Calculated properties

SnSi2O6 [C222] by HSE06@PBE -> calculated band-gap energy 5.00 eV